Ca2PrSi4 (calcium praseodymium silicide) (space group No. 71) by r2SCAN -> energy of formation -0.62 eV/atom
AgCuCdSiTe4 (space group No. 82), (103)-oriented surface by r²SCAN+rVV10 -> surface energy 0.47 J/m2
scheelite-type rubidium perrhenate by HSE06 -> computed least direct gap 5.82 eV
Ag2CdGeTe3Se (space group No. 8) by r²SCAN+rVV10 -> shear modulus 13 GPa, Young's modulus 36 GPa
Y5Co5Ga (space group Cmcm) by r²SCAN+rVV10 -> energy of formation -0.19 eV/atom
intermetallic Dy2Ni3Ga5 (space group No. 72) by r2SCAN -> bulk modulus 115 GPa
HfTiCN (space group No. 160) by time-dependent r²SCAN -> main peak of electron energy loss by TDDFT 23.6 eV
Hg2SeS (space group No. 122) by r²SCAN+rVV10 -> net moment 0.00 μB/atom
HfCrB4 (space group Cmmm) by PBEsol -> shear modulus 226 GPa, Young's modulus 531 GPa
Hg3BeTe4 (space group P-43m) by DD-r²SCANH with spin-orbit coupling -> excess of the least direct gap over the band gap by DD-r2SCANH 0.00 eV
Ba3Rh(CN)3 (space group P63/m) by r2SCAN -> lattice thermal conductivity in its best direction at 300 K by the Boltzmann equation in r2SCAN 2.59 W/(m K)
intermetallic Sc3AgGa2 (space group No. 164), (12-34)-oriented surface by r2SCAN -> work function 3.59 eV
Nb4GaC2 (niobium gallium carbide) (space group No. 194), (0001)-oriented surface by r2SCAN -> work function 4.65 eV
chalcopyrite silver indium telluride, temperature: 300 by HSE06 -> lattice thermal conductivity along c at 300 K by the Boltzmann equation in HSE06 2.43 W/(m K); vs observed: thermal conductivity 1.55 W/(m K) (chalcopyrite)
palmierite-type Ba3Nb2O8, compare: mixture by PBEsol against the same mixture relaxed again -> energy in PBEsol above the mixture of its competing phases 41 meV per atom
NdTaO4 (space group P21/c) by HSE06 -> density 8.15 g/cm³, energy above competing phases 15 meV/atom